Si (silicon) in Fd3̄m, cleavage through a sheet of interstitial N in the (111) plane, 1.95 N atoms/nm² (1 per 4 primitive surface cells), charge-neutral supercell, cleaved between atomic layers 2.36 Å apart by PBEsol on rescaled r2SCAN geometries (remark: not checked against measurements; may be of another magnetic state) -> change in the work of rigid separation from the pure host value, per nitrogen atom -0.32 eV, ideal cleavage strength (rigid separation, estimated at the opening where the r2SCAN stress peaks) 23.4 GPa, relative shift of the maximum traction from the pure-crystal value, estimated at the opening of maximum traction in r2SCAN 9.2 %
Ru (ruthenium) in P6₃/mmc, cleavage through a sheet of interstitial N in the (0001) plane, 3.95 N atoms/nm² (1 per 4 primitive surface cells), charge-neutral supercell, cleaved between atomic layers 2.13 Å apart by r2SCAN+rVV10 on r2SCAN geometries (remark: not checked against measurements) -> change in the work of rigid separation from the pure host value, per nitrogen atom -1.90 eV, ideal cleavage strength (rigid separation, estimated at the opening where the r2SCAN stress peaks) 39.2 GPa, relative shift of the maximum traction from the pure-crystal value, estimated at the opening of maximum traction in r2SCAN -6.7 %